PBEsol on HSE06 geometries predicts that La on the Al site adjacent to Cl on the O site in alpha-alumina (#167) (charge 0, spin 1/2, about C1 symmetry) (remark: this charge is never the stable one) has a spin population summed over all Al atoms of 0.32 electrons, a spin population summed over all Cl atoms of 0.04 electrons, a spin population summed over all La atoms of 0.24 electrons and a spin population summed over all O atoms of 0.41 electrons.